Simulation summary

When Y$_2$Si (Cmcm) is calculated with r²SCAN, the shear modulus G is 38 GPa and the modulus of elasticity is 96 GPa.
When MgAuGa (P$\bar{6}$2m) is calculated with r2SCAN+rVV10, the shear modulus G is 37 GPa and the modulus of elasticity is 98 GPa.
When Y$_3$Ni$_2$In$_3$ (P$\bar{6}$2m) is calculated with r²SCAN, the shear modulus G is 33 GPa and the modulus of elasticity is 86 GPa.
We ran r²SCAN on Mn$_2$VGa (Fm$\bar{3}$m) and found that its shear modulus G is 67 GPa and its modulus of elasticity is 166 GPa.